Calculated properties

Within Meep, on r²SCAN, AlCo2Nd2 in Immm, no. 71 is found to have a polarization contrast ratio of the wire grid at a wavelength of 193 nm of 12.9 dB and a TM transmittance of the wire grid at 193 nm of 25 %.

Cu3PS2Te2 in Pmn2_1, no. 31 was studied in r²SCAN, where its calculated band gap equals 0.0 eV.

Within HSE06, Br4Cs2Zn in Pnma, no. 62 is found to have a calculated band gap of 5.1 eV.

δ-Ni2Al3 in P-3m1 was studied in G₀W₀@r²SCAN, where its G0W0 quasiparticle lifetime of electrons 2 eV above the Fermi level equals 10.7 fs, its inelastic mean free path of electrons at 2 eV from one-shot GW equals 8.5 nm, its inelastic mean free path of electrons at 5 eV from one-shot GW equals 3.13 nm, its hot-hole lifetime at 2 eV (G0W0) equals 9.2 fs and its hole IMFP at 2 eV (G0W0) equals 1.1 nm.

Within Meep, on r²SCAN, IrO2 in Pa-3 is found to have a WGP extinction ratio at 365 nm of 10.3 dB and a wire-grid polarizer transmittance at 365 nm of 79 %.

double perovskite Ca2InO6Os was studied in r²SCAN, where its crystal density equals 6.53 g/cm^3, its decomposition energy ΔEd (compound minus competing phases) equals 0 meV atom⁻¹ and its cohesive energy equals 5.42 eV atom⁻¹.

Within AMSET without the carriers' screening of phonons (r²SCAN's bands fitted to HSE06's, with spin-orbit coupling), CuGeLu3Se7 in P6_3, no. 173 is found to have a μn at 900 K from AMSET of 12 cm²/(V s), an AMSET-calculated power factor (PF) at 900 K, maximised over electron concentration of 6.0 μW/(cm K²), an AMSET thermopower at n = 10¹⁹ cm⁻³ and T = 900 K of -382 μV K⁻¹, a maximum figure of merit zT under electron doping at 900 K using an assumed lattice thermal conductivity of 0.45, an AMSET electron mobility along the second-best axis at 900 K of 8 cm²/(V s) and an inverse electron lifetime due to polar phonons in the impurity-free crystal at 900 K of 275.6 per ps.

Within r²SCAN+U, Al4Cr2O9 in P-3c1, no. 165 is found to have a calculated minimum vertical gap between the valence and conduction bands of 3.91 eV.